Calculated properties

The (11-20) face of GaInSb2 (P3m1) (9.1 Å thin film) was studied in GGA-PBE, where its mean nearest-neighbor separation equals 2.722 Å, its slab thickness between the outermost nuclei equals 7.616 Å and its smallest interatomic separation equals 2.653 Å. The (010) surface of HfVO4 (Pc) (4.9 Å film) was studied in GGA-PBE, where its mean nearest-neighbor separation equals 1.880 Å, its slab thickness between the outermost nuclei equals 4.184 Å and its smallest interatomic separation equals 1.788 Å. Within GGA-PBEsol, the (0001) face of Fe3Re (P63/mmc) (6.0 Å thin film) (remark: doubtful) is found to have a mean nearest-neighbor separation of 2.405 Å, a slab thickness between the outermost nuclei of 3.864 Å and a smallest interatomic separation of 2.397 Å. Within GGA-PBEsol, the (10-10) face of Al3Lu (P63/mmc) (10.5 Å thin film) is found to have a mean nearest-neighbor separation of 2.817 Å, a slab thickness between the outermost nuclei of 8.543 Å and a smallest interatomic separation of 2.756 Å.